Calculations on a surface N atom (bonded to 2 H and Si; level with the surface's top heavy atom; one of 4 alike) of α-cristobalite SiO2(101) surface with 4.9 NH2 groups per nm² with r2SCAN+rVV10 (remark: one of several forms of this termination; the surface is metastable, as it has a lower form) yield a bond length N-H of 1.01 Å and a bond length N-Si of 1.71 Å.
With RPBE, we obtain for the Σ21 (4-21)[11-2] symmetric tilt grain boundary in rock-salt TiC (remark: not checked against measurements) a grain boundary energy of 2.235 J/m².
With HSE06 on r2SCAN+rVV10 geometries, we obtain for 2H-WS2 (space group P63/mmc) with Nb replacing 3.12% of the W atoms (5.7×10²⁰ cm⁻³) (layered bulk, periodic dopants (q = 0), undoped r2SCAN+rVV10 cell, w/o SOC) (remark: not checked against measurements) a Fermi level below the valence band edge of 0.362 eV and a Fermi level below the conduction band edge of 1.850 eV.
With r2SCAN+rVV10, we obtain for the Pt(001)/P4mm-PbTiO3(001)/Pt(001) junction in short circuit (17 cation planes thick, ending in PbO, at -3% biaxial strain, fcc Pt strained to fit the film, abrupt single-domain model, at the interface that the polarization points toward) (remark: not checked against measurements) a distance from the film's outermost cations to the electrode's first plane of 2.72 Å, a buckling of the electrode's first plane of 0.18 Å, a Bader charge of the nearer half of the electrode of -2.50 e/nm², a mean Bader charge of the film's outermost O of -1.16 e and a greatest height of the film's O beyond its outermost cations of -0.67 Å.
With r2SCAN+rVV10, we obtain for a V_Ga–O_N defect pair at the 180° domain wall on the (21-30) plane of wurtzite GaN (IDB* wall with one kink per 2.5 unit cells, moving by kink propagation, q = -2, defect sites (0.333, 0.667, 0) and (-0.333, 0.333, 0) in the non-polar parent cell, wall area per defect 87 Å²) (remark: not checked against measurements) a barrier for the same area of wall without the defect of 1.138 eV.
With PBEsol + Landauer transport, we obtain for the Σ17 (530)[001] symmetric tilt grain boundary in CsCl-type RhAl (remark: the same calculation in r2SCAN missed its lab check on pure metals' clean boundaries) a specific resistance of 3.21 fΩ m², a mean electron reflection probability of 58.6 % and a Landauer conductance per area of 0.1822 ×10¹⁵ S/m².
With HSE06 on r2SCAN geometries, we obtain for an O atom (bonded to 4 In; 3.74 Å from the defect) at interstitial H (charge +1; as a hydroxyl; nearest metals In at 2.6 Å, In at 2.6 Å, In at 2.7 Å, In at 2.8 Å and Zn at 3.5 Å) in amorphous multicomponent oxide with In, Ga and Zn cations in a mole ratio of 5:1:6 (remark: such values missed their lab check; a learned potential made the glass; includes a lasting rearrangement of the glass) a quadrupole coupling C_Q of ¹⁷O of 2.29 MHz.
With r2SCAN, we obtain for SnO2 (P42/mnm) doped on the Sn site at an atomic ratio Ta/(Ta+Sn) of 6.25% (1.7×10²¹ cm⁻³) (periodic array of neutral dopants, at the undoped r2SCAN lattice, site symmetry mmm) (remark: not checked against measurements) a mean nearest-neighbor distance of Ta of 1.998 Å, a shortest nearest-neighbor distance of Ta of 1.995 Å, a longest nearest-neighbor distance of Ta of 2.003 Å, a displacement of Ta from the lattice site of 0.00 Å and a mean nearest-neighbor distance of the replaced atom in the undoped host of 2.064 Å.
Calculations on TiAl2 in I41/amd with rev-vdW-DF2 yield a harmonic enthalpy of formation at 298 K of -0.436 eV/atom.
With ωB97X-D3(BJ), we obtain for gaseous Ti(NEtMe)3 (name: tris(ethylmethylamido)titanium) a zero-point energy of 9.025 eV.
With transition-state theory on r2SCAN+rVV10, we obtain for the reaction Si-CH3 + HF → Si-F + CH4 of one molecule with one Si-CH3 bond in a-SiC:H (42 at.% H, Si40C44H60) (at one 1.88 Å bond picked for a low transition state, with the attacked Si bonded to 2 C and 2 Si, and the leaving C to 3 H and 1 Si at angles of 108°, 109° and 114° to the bond) (remark: not checked against measurements; the glass is a bond-switching model; no tunnelling or back reaction) a log10 of the prefactor in s⁻¹ (including the zero-point term, 25 °C) of 13.6, a log10 of the rate constant in s⁻¹ (once the molecule is beside the bond, 400 °C) of 2.1, a log10 of the rate per bond in s⁻¹ (in equilibrium with the gas at 1 bar, 400 °C) of -2.8, a log10 of the prefactor in s⁻¹ (including the zero-point term, 400 °C) of 12.7, a log10 of the rate constant in s⁻¹ (once the molecule is beside the bond, 900 °C) of 6.3 and a log10 of the rate per bond in s⁻¹ (in equilibrium with the gas at 1 bar, 900 °C) of 1.0.
With PBEsol on HSE06 geometries, we obtain for a pair made of a substitutional Si impurity at the Ga site and a substitutional N impurity at the O site (Si_Ga–N_O) in indium gallium zinc oxide in P2/m (Ga and Zn ordered in rows, charge +1, spin 1/2, on the O site with 2 Ga and 2 Zn at a mean 2.03 Å, about C1 symmetry, nucleus: Zn with 3 O at 1.97 to 2.00 Å and 1 N at 2.04 Å, 2.04 Å from the atom with the most spin) (remark: the isotropic part lacks core polarization) an isotropic ⁶⁷Zn hyperfine coupling a of -18.9 MHz and an axial ⁶⁷Zn hyperfine coupling b (A∥ = a + 2b) of -1.89 MHz.
With LAK + Boltzmann transport with a constant mean free path, we obtain for the Ca-Cu-Al compound CaCu4Al8 in I4/mmm (cell and coordinates from the r²SCAN meta-GGA) (remark: the same calculation in r2SCAN missed its lab check) an apparent carrier density from the size of the mean Hall coefficient at 295 K of 1.69 ×10²² cm⁻³ and a Hall mobility at 295 K per nm of mean free path of 1.95 cm²/(V s).
Calculations on a C atom (in C4O4W; bonded to O and W; one of 4 alike) of the adsorbed product of the step W(CO)5* → W(CO)4* + CO* (earlier: W(CO)6 dissociates at its bond to CO) on bare Ir(111) surface (areal coverage of 0.98 per square nanometer) with RPBE ΔSCF on r2SCAN+rVV10 geometries (remark: its lab check passed, but had no case like this; the product may have lower forms) yield a core-level C 1s binding energy (from the Fermi level, calibrated to one measured line) of 285.24 eV.
With r2SCAN, we obtain for F interstitial in amorphous In-Ga-Zn-O (In:Ga:Zn = 2:3:1) (site of a twofold-coordinated fluoride anion at charge -1, F–In distances of 2.22 and 2.29 Å, Fermi energy at the conduction band edge, with respect to ½F2) (remark: a learned potential made the glass; not checked against measurements; one site in one model) a formation energy (charge -1) of -3.69 eV.
With r2SCAN-D4//ωB97X-D3(BJ), we obtain for the electron-induced loss of a singly charged chlorine cation from gas-phase SbHCl2 leaving neutral SbHCl and 2 free electrons (remark: not checked against measurements) a thermochemical threshold energy at 0 K of 16.33 eV.
With B2GP-PLYP-D3(BJ)//ωB97X-D3(BJ), we obtain for gaseous HfF(NH3)⁻ (triplet, anion of: amminefluorohafnium) (remark: the singlet is spin-contaminated, so the true gap is probably about twice this; a ground state's spin is unsure; more diffuse functions might bind the anion more) an electronic energy of the singlet relative to the triplet of 0.03 eV.
With transition-state theory on HSE06-D3(BJ)//r2SCAN+rVV10, we obtain for the reaction O-H* + MoCl5 → O-MoCl4* + HCl on Cu2O(100) surface bearing 5.6 bridging OH groups per nm², representing the native oxide of copper (1.43 nm² surface unit cell, gas-phase pressure of 10 Pa) (remark: not checked against measurements; its electronic state is in doubt) a Arrhenius activation energy of desorption of the gaseous product (250 °C) of 0.37 eV and a log10 of the rate constant of desorption of the gaseous product in s⁻¹ (250 °C) of 12.1.
Calculations on a surface O atom (bonded to 3 Ru, and to Al of the adsorbate; 0.1 Å above the adsorbate-free surface's top heavy atom) beside intact adsorbed Al(NMe2)3 on Ru(0001)-(2×2) with 0.25 ML of O in hcp sites (areal coverage of 0.99 per square nanometer) with r2SCAN+rVV10 yield a bond length O-Ru of 2.08 Å and a bond length O-Al (to the adsorbate) of 1.81 Å.
With transition-state theory on HSE06-D3(BJ)//r2SCAN+rVV10 (no better than guessing on published processes), we obtain for the initial uptake of PH3 with no inhibitor on bare Si(100), with buckled dimers (p(2×2)) versus amorphous Si2N2O with 1.7 NH2, 3.4 OH and 3.4 NH per nm² (precursor pressure of 10 Pa) (remark: r2SCAN+rVV10 missed its lab check on sticking probabilities; first steps on ideal surfaces, not a film's selectivity; one patch of a glass that a learned potential made; the limits are for a further step that takes 1 s or no time; the slab has a lower form; this approach missed its lab check on selectivity; uptake on bare Si may be too low) a lower limit of log10 of the uptake rate on bare Si over that on Si2N2O (400 °C) of 14.9, a lower limit of log10 of the uptake rate on bare Si over that on Si2N2O (500 °C) of 11.8, a lower limit of log10 of the uptake rate on bare Si over that on Si2N2O (600 °C) of 9.0, a upper limit of log10 of the uptake rate on bare Si over that on Si2N2O (400 °C) of 17.8, a upper limit of log10 of the uptake rate on bare Si over that on Si2N2O (500 °C) of 17.5 and a upper limit of log10 of the uptake rate on bare Si over that on Si2N2O (600 °C) of 15.9.
Calculations on a 5-atom Ta cluster on bare θ-TaN(0001), ending in Ta (most stable structure located, not reacted with the substrate) with r2SCAN+rVV10 (remark: this method missed its lab check; the program warned about an electronic state; the slab's magnetism may be an artefact) yield a binding energy per atom against isolated adatoms (positive if bound) of 0.58 eV, an energy to detach one atom as an isolated adatom of 0.76 eV, an energy per atom relative to the bulk metal of 0.67 eV, a binding energy per atom against free atoms (positive if bound) of 7.63 eV and an energy to split into adsorbed clusters of 3 and 2 atoms of 0.95 eV.
With B2GP-PLYP-D3(BJ)//ωB97X-D3(BJ), we obtain for the gas-phase dissociative ionization e⁻ + SiMe2(OSiH3) → SiMe2⁺ + SiH3O + 2 e⁻ (remark: not checked against measurements) a thermochemical threshold energy at 0 K of 12.31 eV.
With ωB97M-V//ωB97X-D3(BJ), we obtain for the gas-phase dissociation GaOF⁺ → GaF + O⁺ (remark: not checked against measurements) a dissociation energy at 0 K of 5.94 eV.
With scalar-relativistic r2SCAN, we obtain for an isolated neutral Na–Xe atom pair (lowest state found, V(r)/(Z_1Z_2e²/4πε_0r)) (remark: not checked against measurements; the basis may hold a barely bound electron too tightly) a screening function (0.35 Å apart) of 0.123.